Computed values

At the DFT-r2SCAN level, ordered Cd<sub>0.5</sub>Zn<sub>0.5</sub>Te (No. 122) shows a formation energy of -0.57 eV per atom.

According to vdW-DF3-opt2, GeInTe (No. 166) has a formation energy of -0.16 eV per atom.

According to DFT-r2SCAN, FHfN (No. 14) has a formation energy of -2.85 eV per atom.

According to DFT-r2SCAN, As<sub>2</sub>CdSn<sub>2</sub> (No. 141) has a formation energy of -0.10 eV per atom.

At the DFT-r2SCAN level, GaHf<sub>3</sub>N<sub>2</sub> (No. 194) shows a formation energy of -1.46 eV per atom.

At the DFT-HSE06 level, sodium orthotitanate (No. 2) shows a formation energy of -2.18 eV per atom.

According to DFT-r2SCAN, Rb3Ag2F6 (I4/mmm) has a formation energy of -2.19 eV per atom.

According to r2SCAN+rVV10, AgAlCd<sub>2</sub>Te<sub>4</sub> (No. 82) has a formation energy of -0.45 eV per atom.

At the DFT-r2SCAN level, Ca<sub>3</sub>Ni<sub>2</sub>O<sub>6</sub> (No. 139) shows a formation energy of -2.21 eV per atom.

At the rev-vdW-DF2 level, Ga5As3Te3 (Pc) shows a formation energy of -0.30 eV per atom.

At the DFT-HSE06 level, CaAl2O4 (P21/c) shows a formation energy of -3.16 eV per atom. Measurements on it find a formation enthalpy of -3.4444 eV/atom (298.15 K).

According to DFT-r2SCAN, FeTe<sub>2</sub>Zr<sub>6</sub> (No. 189) has a formation energy of -0.55 eV per atom.

According to DFT-HSE06, Ba<sub>3</sub>O<sub>6</sub>Sc<sub>2</sub> (No. 139) has a formation energy of -3.15 eV per atom.

According to DFT-r2SCAN, O<sub>4</sub>Pb<sub>2</sub>Ti (No. 135) has a formation energy of -2.15 eV per atom.

At the r2SCAN+rVV10 level, Ba<sub>2</sub>InSbTe<sub>5</sub> (No. 62) shows a formation energy of -1.13 eV per atom.

At the DFT-r2SCAN level, InTe<sub>3</sub>Y (No. 40) shows a formation energy of -1.05 eV per atom.

According to DFT-r2SCAN, As<sub>2</sub>HgSn (No. 122) has a formation energy of -0.05 eV per atom.

At the DFT-r2SCAN level, Zr6ReBi2 (P-62m) shows a formation energy of -0.36 eV per atom.

At the DFT-r2SCAN level, In<sub>2</sub>NZr<sub>4</sub> (No. 141) shows a formation energy of -0.83 eV per atom.

According to DFT-PBEsol, rhodium(III) oxide (No. 167) has a formation energy of -0.74 eV per atom. In the lab, Rh2O3 (phase not stated) shows a formation enthalpy of -383 kJ/mol, or -0.7939 eV/atom (298 K).

At the r2SCAN+rVV10 level, AuKTe (No. 194) shows a formation energy of -0.74 eV per atom.

According to DFT-r2SCAN, Hf<sub>2</sub>Sb<sub>3</sub>Zn (No. 115) has a formation energy of -0.45 eV per atom.

According to DFT-HSE06, Ba2CaTeO6 (Fm-3m) has a formation energy of -2.43 eV per atom.

At the r2SCAN+rVV10 level, PSbSr<sub>2</sub>Zn (No. 36) shows a formation energy of -1.07 eV per atom.

According to DFT-r2SCAN, Ti3C2N (P-3m1) has a formation energy of -1.34 eV per atom.

According to DFT-r2SCAN, FeCoGa (P-3m1) has a formation energy of -0.14 eV per atom.

According to r2SCAN+rVV10, HfZn<sub>3</sub> (No. 194) has a formation energy of -0.24 eV per atom.

According to r2SCAN+rVV10, Cs<sub>2</sub>Se<sub>3</sub>Si (No. 12) has a formation energy of -1.19 eV per atom.

According to r2SCAN+U, ClCoCu<sub>6</sub>O<sub>8</sub> (No. 225) has a formation energy of -0.82 eV per atom.

According to DFT-r2SCAN, AuGe<sub>3</sub>Sr<sub>2</sub> (No. 69) has a formation energy of -0.72 eV per atom.

According to DFT-r2SCAN, BiSc<sub>3</sub>Te<sub>2</sub> (No. 166) has a formation energy of -1.18 eV per atom.

According to DFT-HSE06, calcium gallogermanate (No. 5) has a formation energy of -2.22 eV per atom.